ordered RuCl1.5Br1.5 (Pm, #6), +1% biaxial strain in the (001) plane by PBE+D3(BJ) (remark: doubtful) => density of states within about 0.4 eV of the Fermi level 0.605 states/eV per atom
NbTi3O8 (P2/m), +1% biaxial strain in the (010) plane by PBEsol (remark: doubtful) => density of states within about 0.4 eV of the Fermi level 0.311 states/eV per atom
TaWMo2As4 (Pmm2, #25), on the lattice of TaWMo2P4 by r2SCAN => density of states within about 0.4 eV of the Fermi level 0.417 states/eV per atom
Sn2V4C3Ge3 (P3m1, #156), on the lattice of Sn2Si4C3Ge3 by rev-vdW-DF2 => density of states within about 0.4 eV of the Fermi level 0.853 states/eV per atom, spin polarisation near the Fermi level 17.11 %, largest spin moment on one atom 1.941 μB
BaNbO3 (P6_3/mmc, #194) by LDA => density of states within about 0.4 eV of the Fermi level 0.227 states/eV per atom
Ti2Mo4Co7 (R3m) by PW91 => density of states within about 0.4 eV of the Fermi level 1.254 states/eV per atom
WNbAl10 (P312, #149), -1% uniaxial strain along [0001] by r2SCAN (remark: doubtful) => density of states within about 0.4 eV of the Fermi level 0.270 states/eV per atom
Ta2Mo2S7Se (P3m1, #156), -0.75% biaxial strain in the (0001) plane by LDA => density of states within about 0.4 eV of the Fermi level 0.325 states/eV per atom
Li2Fe3TeO8 (P6_3mc, #186), +1.5% biaxial strain in the (0001) plane by PBE => density of states within about 0.4 eV of the Fermi level 0.487 states/eV per atom, spin polarisation near the Fermi level -40.55 %, largest spin moment on one atom 3.844 μB, energy relative to the unstrained cell 2.201 meV/atom, mean in-plane stress, positive in tension 2.747 GPa
Zr4Ir7Co (C2/m, #12) by BLYP => density of states within about 0.4 eV of the Fermi level 0.982 states/eV per atom
Hf3W3Al2C4 (P3m1, #156) by WC => density of states within about 0.4 eV of the Fermi level 0.374 states/eV per atom
Co11Pd3 (P3m1, #156), -2.4% biaxial strain in the (0001) plane by PBEsol => density of states within about 0.4 eV of the Fermi level 0.880 states/eV per atom, spin polarisation near the Fermi level -59.05 %, largest spin moment on one atom 1.815 μB, mean in-plane stress, positive in tension -13.05 GPa
ordered Zr0.5Ti0.5Cu (Cm, #8), +0.5% uniaxial strain along [001] by PBEsol => density of states within about 0.4 eV of the Fermi level 1.021 states/eV per atom, largest spin moment on one atom 0.000 μB, energy relative to the unstrained cell -0.691 meV/atom, uniaxial stress, positive in tension -0.543 GPa
ordered Ta0.5Nb0.5N (P-6, #174), -1% biaxial strain in the (0001) plane by PBE (remark: doubtful) => density of states within about 0.4 eV of the Fermi level 0.138 states/eV per atom
WTaAl10 (P312, #149) by LDA (remark: doubtful) => density of states within about 0.4 eV of the Fermi level 0.280 states/eV per atom
ordered Sb2Se0.5S0.5 (P3m1, #156) by rev-vdW-DF2 (remark: doubtful) => density of states within about 0.4 eV of the Fermi level 0.458 states/eV per atom
LuAu3Al7 (R-3c, #167), +1% uniaxial strain along [11-20] by r2SCAN+rVV10 => density of states within about 0.4 eV of the Fermi level 0.179 states/eV per atom
FeNi3S8 (R-3) by PBE => density of states within about 0.4 eV of the Fermi level 0.693 states/eV per atom
TaNbC (P3m1), P3m1 order with 40% unlike pairs by r2SCAN => density of states within about 0.4 eV of the Fermi level 0.306 states/eV per atom
Tl5Te3 (I4/mcm, #140), +2% biaxial strain in the (100) plane, other dimensions held by PBEsol => density of states within about 0.4 eV of the Fermi level 0.350 states/eV per atom, mean in-plane stress, positive in tension 1.324 GPa
TaW3S8 (Pmm2), -2% biaxial strain in the (010) plane by LDA => density of states within about 0.4 eV of the Fermi level 0.263 states/eV per atom
LaYCo4Cd4As4 (Pm, #6) by PBE => density of states within about 0.4 eV of the Fermi level 0.683 states/eV per atom
TiCo6Ge6 (P6/mmm, #191) by TPSS => density of states within about 0.4 eV of the Fermi level 0.722 states/eV per atom
ordered Hf0.2Zr0.8Se2 (R-3m, #166) by PBEsol (remark: doubtful) => density of states within about 0.4 eV of the Fermi level 0.363 states/eV per atom
WRu3O8 (Pmmm, #47) by LDA => density of states within about 0.4 eV of the Fermi level 0.743 states/eV per atom
W2ReO9 (P-3m1) by LDA => density of states within about 0.4 eV of the Fermi level 0.132 states/eV per atom
Hf2Zr4C3N3 (Cm), on the lattice of Hf2Ti4C3N3 by PBEsol => density of states within about 0.4 eV of the Fermi level 0.226 states/eV per atom
InB2As3 (P-6m2, #187), at 1 GPa by LDA => density of states within about 0.4 eV of the Fermi level 0.298 states/eV per atom
inverse spinel Fe3O4, +2% uniaxial strain along [001], other dimensions held by LDA => density of states within about 0.4 eV of the Fermi level 0.531 states/eV per atom, spin polarisation near the Fermi level -63.29 %, largest spin moment on one atom 3.446 μB; vs experiment: unstrained Fe3O4 (Fd-3m): ordered moment 3.6 μB (single crystal, for Fe, 298 K, B (octahedral) site, possibly 1.2% Ti, room temperature uncertain)
Ti2C (Fd-3m) by LDA => density of states within about 0.4 eV of the Fermi level 0.551 states/eV per atom
zircon-type CeVO4 by PBE (remark: doubtful) => density of states within about 0.4 eV of the Fermi level 0.763 states/eV per atom, spin polarisation near the Fermi level 85.35 %
ZrTa7C8 (I4/mmm, #139), +2.4% biaxial strain in the (001) plane, other dimensions held by PBEsol => density of states within about 0.4 eV of the Fermi level 0.308 states/eV per atom, energy relative to the unstrained cell 31.54 meV/atom, mean in-plane stress, positive in tension 17.81 GPa